First-principles data

According to r2SCAN meta-GGA, Mn segregated at the Σ9 (221)[1-10] symmetric tilt grain boundary in fcc Cu (solute swapped for a Cu atom 1.6 Å from the plane of the boundary, one per 0.77 nm² of boundary area) (remark: this method missed its lab check) has a segregation energy from a substitutional site in bulk Cu (negative if bound) of -0.06 eV.